| formula | system | method | remark | thermodynamic energy threshold E_thr at 0 K [eV] |
|---|---|---|---|---|
| gas-phase dissociative electron attachment e⁻ + MoO2(NEtMe) → MoO(NEtMe)⁻ + O | - | r2SCAN-D4//ωB97X-D3(BJ) | not checked against measurements | 6.21 |
| gas-phase ion-pair formation e⁻ + TaCl4(SMe) → TaCl3(SMe)⁺ + Cl⁻ + e⁻ | - | B2GP-PLYP-D3(BJ)//ωB97X-D3(BJ) | not checked against measurements | 7.02 |
| the gas-phase ion-pair formation e⁻ + MoOBr3 → MoOBr2⁺ + Br⁻ + e⁻ | - | r2SCAN-D4//ωB97X-D3(BJ) | not checked against measurements | 8.41 |
| gas-phase dissociative ionization e⁻ + WCp(CO)2 → W(CO)2 + Cp⁺ + 2 e⁻ | - | ωB97M-V//ωB97X-D3(BJ) | not checked against measurements; a ground state's spin is unsure | 13.37 |
| gas-phase electron–IrF₂ collision process yielding the IrF⁺ fragment ion, a neutral F atom and 2 free electrons | - | B2GP-PLYP-D3(BJ)//ωB97X-D3(BJ) | not checked against measurements | 14.25 |
| the gas-phase dissociative electron attachment e⁻ + Ti(NH2)3(NMe2) → Ti(NH2)2(NMe2) + NH2⁻ | - | ωB97M-V//ωB97X-D3(BJ) | not checked against measurements | 2.91 |
| the gas-phase dissociative ionization e⁻ + styrene → Ph⁺ + C2H3 + 2 e⁻ | - | CCSD(T)//ωB97X-D3(BJ) | - | 13.17 |
| dissociation of an isolated CoBr₂ molecule into CoBr and Br⁻ upon capture of a free electron | - | CCSD(T)//ωB97X-D3(BJ) | not checked against measurements | 0.44 |
| gas-phase dissociative electron attachment e⁻ + ZnMe(NEtMe) → Zn(NEtMe)⁻ + CH3 | - | B2GP-PLYP-D3(BJ)//ωB97X-D3(BJ) | not checked against measurements | 1.88 |
| fragmentation of an isolated YCl₂(SH) molecule into YCl₂⁻ and SH upon electron attachment | - | B2GP-PLYP-D3(BJ)//ωB97X-D3(BJ) | not checked against measurements | 2.45 |
| dissociation of an isolated CF₃COF molecule into CF₃CO and F⁻ upon capture of a free electron | parent molecule: trifluoroacetyl fluoride | B2GP-PLYP-D3(BJ)//ωB97X-D3(BJ) | not checked against measurements | 1.63 |
| dissociation of an isolated NiBr(NH₂) molecule into Ni(NH₂) and Br⁻ upon capture of a free electron | - | PBE0-D3(BJ)//ωB97X-D3(BJ) | not checked against measurements | 0.47 |
| gas-phase ion-pair dissociation e⁻ + ZrCl₃(NH₂) → ZrCl₂(NH₂)⁺ + Cl⁻ + e⁻ | - | CCSD(T)//ωB97X-D3(BJ) | not checked against measurements | 8.59 |
| the gas-phase dissociative electron attachment e⁻ + GeMe(OH)3 → GeMe(OH)2⁻ + OH | - | B2GP-PLYP-D3(BJ)//ωB97X-D3(BJ) | not checked against measurements | 2.75 |
| appearance of O⁺ from gaseous ReOF₂ under electron impact (co-products: ReF₂ + 2 e⁻) | - | ωB97M-V//ωB97X-D3(BJ) | not checked against measurements; unsure, as CCSD(T) disagrees | 20.56 |
| fragmentation of an isolated ZrCl₄(NH₃) molecule into ZrCl₄⁻ and NH₃ upon electron attachment | - | r2SCAN-D4//ωB97X-D3(BJ) | not checked against measurements | -0.61 |